{"compound": "HfW3O8", "space_group": "P1, #1", "method": "DFT (PBEsol)", "remark": "doubtful: the cell and its end members may not have kept one structure", "energy of mixing from HfO2 and WO2 in the P21/c structure [meV/atom]": 72.48}